Computed values

Q: What does ωB97X-D3(BJ) give for HfI₄ + CH₃C(O)OH → Hf(CH₃C(O)O)I3 + HI (protonolysis, gas phase)?
A: The Hf–I interatomic distance for the bond that reacts in the first reactant is 2.64 Å, the Mayer bond order of the first reactant's reacting hafnium–iodine bond is 1.26, the Hirshfeld atomic charge on hafnium in reactant 1 is 0.39 e, the length of the reacting H–O bond in the second reactant is 0.97 Å and the second-reactant Mayer bond order for the H–O bond that undergoes reaction is 0.95.